Simulation summary

When MgBe3O4 (space group No. 121) (-1.5% biaxial strain in the (100) plane, other dimensions held) is calculated with GGA-PBE, the energy relative to the unstrained cell is 4.976 meV/atom and the mean in-plane stress, positive in tension is -6.304 GPa.

We ran GFN1-xTB (tight binding) on ZrS2 (space group P21/c) and found that its volume is 21.1 Å³ per atom.

We ran GGA-PBEsol on Sn3TiO8 (space group No. 42) (at 3 GPa) and found that its calculated band gap is 2.73 eV.

When Co2Pd3CrO6 (space group No. 12) (-1.5% biaxial strain in the (001) plane) is calculated with PET-OMat-S (machine-learned potential), the energy relative to the unstrained cell is 4.637 meV/atom and the mean in-plane stress, positive in tension is -4.664 GPa.